Calculated properties

Q: What does G0W0 from HSE06 give for Ag2 Hg1 Se2 Sn1 Te2 (C2) (start: HSE06)?
A: The minimum direct energy gap Eg from HSE06-based G₀W₀ is 0.57 eV and the G0W0 offset of the lowest direct gap above the band gap (HSE06 starting point) is 0.00 eV.

Task: estimate the G0W0 from HSE06 result for chalcopyrite CdGeAs₂ (I4̄2d) (start: HSE06).
Answer: minimum direct energy gap Eg from HSE06-based G₀W₀ 0.52 eV and G0W0 offset of the lowest direct gap above the band gap (HSE06 starting point) 0.00 eV
Experiment gives CdGeAs2 (I-42d) a band gap of 0.53 eV.

Task: estimate the G0W0 from HSE06 result for ThCr2Si2-type BaZn₂As₂ (start: HSE06).
Answer: minimum direct energy gap Eg from HSE06-based G₀W₀ 1.05 eV and G0W0 offset of the lowest direct gap above the band gap (HSE06 starting point) 0.46 eV

Q: What does G0W0 from HSE06 give for rock-salt SnTe (Fm3̄m) (start: HSE06)?
A: The minimum direct energy gap Eg from HSE06-based G₀W₀ is 0.22 eV and the G0W0 offset of the lowest direct gap above the band gap (HSE06 starting point) is 0.00 eV.
When SnTe (Fm-3m) is measured, the band gap is 0.3 eV (NaCl type).

Q: What does G0W0 from HSE06 give for CdIn3GeN5 (C2221) (start: HSE06)?
A: The minimum direct energy gap Eg from HSE06-based G₀W₀ is 1.23 eV and the G0W0 offset of the lowest direct gap above the band gap (HSE06 starting point) is 0.00 eV.